Simulation summary

r2SCAN+rVV10//rev-vdW-DF2 predicts that the reaction Rh(EtCp)(chd)(g) + 13/2 N2H4(g) → Rh(s) + 13 HCN(g) + 15 H2(g) (chd: 1,3-cyclohexadiene) (remark: this method missed its lab check, putting depositions too far uphill) has an electronic contribution to the reaction energy of 17.89 eV, a free energy of reaction, ΔGr, at 200 °C and a partial pressure of 1 bar for each gas of -0.10 eV, a free energy of reaction, ΔGr, at 300 °C and a partial pressure of 1 bar for each gas of -2.99 eV and a free energy of reaction, ΔGr, at 400 °C and a partial pressure of 1 bar for each gas of -5.92 eV.